InAl7N5As3 [Pm] by DFT-PBEsol → formation energy -0.57 eV per atom
Mg4SSe2Te [Amm2] by SevenNet-l3i5 (machine-learned potential) → formation energy -1.17 eV per atom
copper cadmium indium selenide CuCd2InSe4 [Cm] by DFT-PBEsol → formation energy -0.46 eV per atom
Cu2AgSn2 intermetallic [P-3m1] by DFT-HSE06 → formation energy 0.05 eV per atom